Calculated properties

Calculations on a surface Al atom (bonded to 4 N, and to Al of the adsorbate; 1.0 Å below the adsorbate-free surface's top heavy atom) beside reacted AlMe2Cl (split into CH3AlCl (on Al and N) and CH3 (on Al)) on pristine AlN(10-10) (coverage 1.08 per nm²) with r2SCAN+rVV10 (remark: other products may be lower) yield a shortest Al-N bond distance of 1.82 Å, a longest Al–N bond length of 1.92 Å and a d(Al_surf–Al_ads) of 2.50 Å.